DFT results

- elementary step AlHCl* → AlCl* + H* on the Al-terminated (110) surface of γ-TiAl: r2SCAN+rVV10//rev-vdW-DF2 (remark: the same calculation in rev-vdW-DF2 missed its lab check; no saddle was found on the path; the slab's lower magnetic state isn't used) proposed-path barrier height above the adsorbed initial state 0.09 eV
- monoclinic hafnium(IV) oxide, molybdenum interstitial, spin-polarized, total moment 1 μB at charge state +3 and 2 μB at charge state +2, not the lowest-energy structure but a metastable one at charge state +2: DD-r2SCAN (remark: a lower electronic state was found; the host also self-traps holes; such values missed their lab check) vertical optical emission energy, defect to valence band, charge +2 before capture 2.10 eV, vertical hole photoionization energy of the defect in charge state +3 5.00 eV
- a-InGaZnO (In:Ga:Zn = 5:1:6), In atom (bonded to 6 O; 2.77 Å from the defect) at interstitial H (charge -1; as a hydroxyl; nearest metals Zn at 2.3 Å, In at 2.6 Å, In at 2.8 Å, Zn at 2.9 Å and In at 2.9 Å): r2SCAN (remark: such values missed their lab check, which had only other elements; a learned potential made the glass; it may ionize in a larger cell; metals trap two of the electrons, and in HSE06 such forms are almost never as stable as charge +1) QCC C_Q for In-115 240 MHz, electric field gradient asymmetry parameter 0.80
- dissociative electron ionisation of an isolated WF3Cl molecule giving neutral WF2Cl, F⁺ and 2 outgoing electrons: PBE0-D3(BJ)//ωB97X-D3(BJ) (remark: not checked against measurements; a ground state's spin is unsure) Eth (thermochemical, 0 K) 22.34 eV
- bond scission of adsorbed HCO that gives CH* and O* on tungsten (110): RPBE//rev-vdW-DF2 barrier height from the adsorbed reactant to the transition state 0.18 eV
- gas-phase reaction MoOF2 → MoF2 + O: r2SCAN-D4//PBE0-D3(BJ) (remark: not checked against measurements) reaction enthalpy ΔrH at T = 298 K 669.1 kJ mol⁻¹
- gas-phase ligand-exchange reaction NiCl2 + Si2H6 → NiHCl + SiH3SiH2Cl: ωB97X-D3(BJ) distance between the newly bonded Ni and H atoms in the first product 1.52 Å, Mayer bond order of the first product's new nickel–hydrogen bond 0.96, Hirshfeld partial charge on the Ni atom of the first product 0.42 e, d(Si–Cl) of the new bond in the second product 2.06 Å, Mayer bond order of the second product's new silicon–chlorine bond 1.11, Hirshfeld charge of the reaction-site Si atom in the second product 0.25 e
- interstitial O in a stack of orthorhombic Hf0.5Zr0.5O2 between TiN(111) electrodes with 5.6 more O per nm², 2.6 Å deep in the electrode from interface 1, areal density 6.3×10¹³ cm⁻²: r2SCAN (remark: one site in one model) d(O–Ti), shortest bond of the O atom 1.91 Å, net Bader charge of the O atom -1.19 e
- clean Mo(110) vs. amorphous SiO2 with 4.1 OH/nm², initial uptake of bis(tert-butylimido)bis(dimethylamido)molybdenum after the inhibitor acetylacetone (enol) (100 Pa; a layer with a one-molecule gap in each cell wherever it stays), gas-phase precursor at a pressure of 10 Pa: transition-state theory on optB88-vdW//r2SCAN+rVV10 (no better than guessing on published processes) (remark: r2SCAN+rVV10 missed its lab check on sticking probabilities; first steps on ideal surfaces, not a film's selectivity; one patch of a glass that a learned potential made; the limits are for a further step that takes 1 s or no time; the slab has a lower form; this approach missed its lab check on selectivity; uptake on Mo(110) may be too low; uptake on SiO2 may be too high) lower limit of log_10[R_uptake(Mo(110))/R_uptake(SiO2)] at 350 °C -18.8, log10(uptake rate on Mo(110) / uptake rate on SiO2) at 350 °C, upper limit -16.8
- amorphous Si3N4 with 4.3×10¹⁴ cm⁻² NH2 and 4.3×10¹⁴ cm⁻² NH, reaction N-H* + Hf(NO3)4 → N-Hf(NO3)3* + HNO3 at a full inhibitor layer of acetylacetone (enol) (bound by Hacac + NH2* → C5H7O2* + NH3; 3.4 per nm²), less one molecule per cell,, A = 1.16 nm² per cell: ωB97M-V//r2SCAN+rVV10 (remark: not checked against measurements; its edge-sharing tetrahedra may be unusually reactive; one patch of a glass that a learned potential made; the slab has a lower form) E(separated products) − E(separated reactants) 0.66 eV
- amorphous indium gallium oxide with an atomic In:Ga ratio of 3:1, O atom (of those within 4 Å) whose 1s level changes most at an O vacancy (charge +2): LAK ΔSCF on r2SCAN geometries (remark: not checked against measurements; a learned potential made the glass; without the cell's charged background, about 0.2 eV higher per unit of positive charge; some sites include a lasting rearrangement of the glass) ΔEB(O 1s) relative to the O average in the defect-free film (mean of 16 sites) 0.39 eV, lowest of 16 site-resolved oxygen 1s binding-energy shifts, with the oxygen mean in the defect-free film taken as zero -0.09 eV, highest of 16 site-resolved oxygen 1s binding-energy shifts, with the oxygen mean in the defect-free film taken as zero 1.13 eV, chemical shift of the O 1s binding energy with respect to its average in the defect-free film, averaged over the 5 O atoms bound to 2 In and 1 Ga 0.33 eV, chemical shift of the O 1s binding energy with respect to its average in the defect-free film, averaged over the 4 O atoms bound to 3 In and 1 Ga 0.27 eV, O 1s XPS binding-energy shift from the element's average in the defect-free film (mean over the 4 sites 4-fold coordinated by In) 0.32 eV
- HCO(ads) on NbSi2(10-12) with Si termination: r2SCAN+rVV10//rev-vdW-DF2 (remark: the same calculation in rev-vdW-DF2 missed its lab check) reaction energy to form it from the gases CH4, H2O and H2 1.29 eV
- conversion of surface-bound N(CH3)2 and N2H4 into surface-bound HN(CH3)2 and NH2NH on Mo(110): harmonic transition-state theory on optB88-vdW//rev-vdW-DF2 (remark: the same calculation in rev-vdW-DF2 missed its lab check on barriers) base-10 logarithm of the per-site forward rate constant in s⁻¹ at 200 °C and unit coverages 7.8, base-10 logarithm of the per-site forward rate constant in s⁻¹ at 300 °C and unit coverages 8.6, base-10 logarithm of the per-site forward rate constant in s⁻¹ at 400 °C and unit coverages 9.2, common logarithm of the rate constant of the back reaction in s⁻¹ per site, at 300 °C and unit coverages 4.4
- the reaction Rh(acac)(cod)* → Rh(cyclo[CH2CH2CHCHCH2CHCHCH])(acac)* + H* on Rh(211), acac: acetylacetonate, cod: 1,5-cyclooctadiene: harmonic transition-state theory on r2SCAN+rVV10//rev-vdW-DF2 (remark: the same calculation in rev-vdW-DF2 missed its lab check on barriers; the slab's lower magnetic state isn't used) log10 of the rate constant of the forward reaction in s⁻¹ at 200 °C 9.0, log10 of the rate constant of the forward reaction in s⁻¹ at 300 °C 9.7, log10 of the rate constant of the forward reaction in s⁻¹ at 400 °C 10.3, common logarithm of the rate constant of the back reaction in s⁻¹ per site, at 300 °C and unit coverages -5.6, log₁₀ of the surface reaction probability per collision from the gas phase at 300 °C 0.0
- the gas-phase reaction Si(NEtMe)4 → Si(NHMe)(NEtMe)3 + C2H4: PBE0-D3(BJ) absolute value of the TS imaginary frequency 551 cm-1, breaking C-H bond length in the transition state 1.794 Å, breaking N-C bond length in the transition state 1.574 Å, r‡(N···H), forming 1.109 Å
- O vacancy near the interface of orthorhombic Hf0.5Zr0.5O2(100) on amorphous SiO2, 3.3 Å from interface 2 in a-SiO2, coordinated by 2 Si: TASK (remark: one site in one model; the same calculation in HSE06 missed its lab check) E(+2/0) − Ev, orthorhombic Hf0.5Zr0.5O2 0.85 eV
- wurtzite AlN (space group P63mc), C on N's site next to interstitial H, charge +1, spin 1/2, about Cs symmetry, nucleus: Al with 3 N at 1.83 to 1.88 Å, 1 H at 1.97 Å and 1 C at 2.03 Å, 2.03 Å from the atom with the most spin, mean of 2 alike: r2SCAN on HSE06 geometries (remark: the isotropic part lacks core polarization) a_iso(²⁷Al) -17.3 MHz, axial part b of the aluminum-27 hyperfine interaction (A∥ = A_iso + 2b) 3.09 MHz
- pre-reaction complex of the gas-phase insertion MoOCl3 + SiCl2 → MoO(SiCl3)Cl2, spin doublet: ωB97X-D3(BJ) Mo-Cl bond length (bond that breaks during the reaction) 2.44 Å, MBO of the Mo–Cl bond that breaks in the reaction 0.62, r_Mo–Si (bond formed during the reaction) 3.50 Å, Mayer bond order of the Mo–Si bond formed in the reaction 0.03, r_Si–Cl (bond formed during the reaction) 2.33 Å, Mayer bond order of the Si–Cl bond formed in the reaction 0.65
- wurtzite Al0.75Sc0.25N with compensating vacancies on 2.08% of the cation sites and compensating vacancies on 2.08% of the N sites, stress-free, one quasi-random Al35Sc12N47 cell: HSE06 (remark: the same calculation in r2SCAN+rVV10 missed its lab check) electromechanical coupling coefficient k_t² 20.8 %
- F-terminated α-Al2O3(0001) (10.2 F/nm²), ligand transfer F* + SiCl4 → Cl* + SiFCl3, which hands Cl to a top Al atom (originally bonded to 2 O and 2 F), surface area of 1.37 nm² per cell: r2SCAN+rVV10 (remark: this method missed its lab check on barriers; the starting site has a lower form) activation energy Ea, referenced to the adsorbed state 0.49 eV, transition state energy with respect to the separated reactants 0.10 eV, activation energy of the reverse reaction, measured from the adsorbed products 0.98 eV, overall energy barrier, desorption included (largest energy rise from any state to any later state) 0.53 eV
- substitutional Mg on Si sites at the Σ11 (113)[1-10] STGB in fluorite CoSi2, solute concentration per unit boundary area: 1.07 nm⁻²: PBEsol + Landauer transport (remark: the same calculation in r2SCAN missed its lab check on pure metals' clean boundaries; may not be converged) excess specific resistance relative to the clean boundary -0.31 fΩ m², AR 1.57 fΩ m², average probability of electron reflection 56.0 %, ballistic Landauer conductance per unit area 0.3571 ×10¹⁵ S/m²
- gas-phase dissociative ionization e⁻ + GaCl2(OiPr) → GaCl(OiPr) + Cl⁺ + 2 e⁻: B2GP-PLYP-D3(BJ)//ωB97X-D3(BJ) (remark: not checked against measurements) Eth (thermochemical, 0 K) 17.09 eV
- 4H-SiC(0001), with one H on each top Si atom, etch step (*C)2SiF2 + HF(g) → (*C)SiF3 + *CH (HF breaking the Si-C back bond; once the site has reacted with 1 HF), 0.98 nm² cell: RPBE//r2SCAN+rVV10 (remark: r2SCAN+rVV10 missed its lab check on barriers; on the hexagonally stacked one of this polytype's two terraces; other bonds change too) backward barrier 2.87 eV
- TiN(111), with a full layer of O in the places of the next N, and H on one O in three, reaction RuCp2 → C10H9Ru* + H* (by C-H scission; RuCp2 = bis(cyclopentadienyl)ruthenium), 0.93 nm² cell: r2SCAN+rVV10 (remark: a structure isn't fully relaxed) Bader charge of the reacting C atom at the transition state 0.52 e, Bader charge of the reacting H atom at the transition state 0.05 e